MgCd2Hg2O5 in P1, triclinic
functional: r²SCAN+rVV10
remark: doubtful: the cell and its end members may not have kept one structure
energy of mixing from MgCd4O5 and MgHg4O5 in the I-4 structure: -3.178 meV/atom